SevenNet-l3i5+D3(BJ) (machine-learned potential) predicts that hexagonal B4N3P (space group P-6m2) (remark: doubtful: it relaxed to a cell whose proportions differ from the given one's by over 8%) has an atomic volume of 9.3 Å^3/atom.

GGA-PBEsol predicts that orthorhombic TiVO4 (space group Cmmm) ((100) plane strained biaxially by +1.6%) has an atomic volume of 10.3 Å^3/atom.

GGA-PBEsol gives monoclinic ordered Hf0.5Zr0.5SiO4 (space group P2) an atomic volume of 9.9 Å^3/atom.

LDA+U gives TiSiN2O (space group P21) an atomic volume of 13.8 Å^3/atom.